DFT results

| compound | space group | system | theory | result |
|---|---|---|---|---|
| Cs2GeCl5Br | I4mm | uniaxial strain ∥ [110]: +1.6%, transverse dimensions constant | PET-OMat-S (machine-learned potential) | lowest Γ-point phonon frequency excluding acoustic modes (imaginary reported as negative) 34.06 cm-1 |
| cesium tellurate (Cs2TeO4) | I-42m | using the Rb2TeO4 cell parameters | DFT-r2SCAN | lowest Γ-point phonon frequency excluding acoustic modes (imaginary reported as negative) -64.75 cm-1; direction-averaged optical dielectric constant 2.235; mean long-wavelength refractive index 1.495; optical anisotropy Δn (ne − no) -0.014 |
| ScMnAsO | P4/nmm | - | DFT-PBEsol | lowest Γ-point phonon frequency excluding acoustic modes (imaginary reported as negative) 79.37 cm-1 |
| ordered In0.5Ga0.125Al0.375As | I-4m2 | - | DFT-PBEsol | lowest Γ-point phonon frequency excluding acoustic modes (imaginary reported as negative) 42.02 cm-1; mean phonon thermal conductivity κph at a temperature of 300 K 16.34 W m-1 K-1; lattice thermal conductivity perpendicular to the c axis at room temperature 16.84 W m-1 K-1; c-axis lattice thermal conductivity at room temperature 15.35 W m-1 K-1; isotopically pure lattice thermal conductivity κ_pure at room temperature, averaged over x, y and z 16.38 W m-1 K-1 |
| ordered AgI0.75Br0.25 | I-42m | - | r2SCAN+D3(BJ) | lowest Γ-point phonon frequency excluding acoustic modes (imaginary reported as negative) 15.67 cm-1; direction-averaged optical dielectric constant 4.551; mean long-wavelength refractive index 2.133 |
| TaTi5C3N3 | P4mm | - | DFT-PBEsol | lowest Γ-point phonon frequency excluding acoustic modes (imaginary reported as negative) 113.9 cm-1; ρab (phonon-limited, 300 K) 21.02 μΩ·cm; c-axis resistivity due to electron-phonon scattering at room temperature 20.69 μΩ·cm; e-ph coupling constant 0.650; 300 K electron mean free path 4.730 nm |
| ordered Zr0.5Ti0.5Se2 | P2/m | under uniaxial strain of -3% in the [010] direction | r2SCAN+D3(BJ) | lowest Γ-point phonon frequency excluding acoustic modes (imaginary reported as negative) -80.92 cm-1 |
| In2GaTeSe2 | P3m1 | under uniaxial strain of -0.8% in the [11-20] direction | r2SCAN+D3(BJ) | lowest Γ-point phonon frequency excluding acoustic modes (imaginary reported as negative) 13.31 cm-1 |
| Al3PAsSb | Imm2 | - | DFT-PBEsol | lowest Γ-point phonon frequency excluding acoustic modes (imaginary reported as negative) 69.45 cm-1 |
| ordered In0.25Al0.75Sb0.25As0.75 | P3m1 | - | PET-MAD-S 1.6 (machine-learned potential) | lowest Γ-point phonon frequency excluding acoustic modes (imaginary reported as negative) 41.15 cm-1 |
| ZrRhAs | F-43m | - | DFT-PBEsol | lowest Γ-point phonon frequency excluding acoustic modes (imaginary reported as negative) 195.4 cm-1; direction-averaged optical dielectric constant 16.80; mean phonon thermal conductivity κph at a temperature of 300 K 22.92 W m-1 K-1; isotopically pure lattice thermal conductivity κ_pure at room temperature, averaged over x, y and z 23.48 W m-1 K-1; mean long-wavelength refractive index 4.098; optical anisotropy Δn (ne − no) 0.000 |
| Ti2CuAl3 | R-3m | - | DFT-HSE06 | lowest Γ-point phonon frequency excluding acoustic modes (imaginary reported as negative) 117.2 cm-1 |
| Ta4Nb4MnFe | Cmmm | +1.6% uniaxial strain along [010] | DFT-r2SCAN | lowest Γ-point phonon frequency excluding acoustic modes (imaginary reported as negative) 78.97 cm-1 |
| InGa6P7 | Imm2 | (001) biaxial strain, ε = +2.4% | DFT-PBEsol | lowest Γ-point phonon frequency excluding acoustic modes (imaginary reported as negative) 59.94 cm-1 |
| RbCrF6 | R-3 | biaxially strained by -3.6% in the (0001) plane, cell otherwise fixed | MACE-MPA-0 (machine-learned potential) | lowest Γ-point phonon frequency excluding acoustic modes (imaginary reported as negative) 41.28 cm-1 |
| Hf2ZrGa3Al6 | Fmmm | under an applied pressure of 2 GPa | DFT-r2SCAN | lowest Γ-point phonon frequency excluding acoustic modes (imaginary reported as negative) 72.51 cm-1 |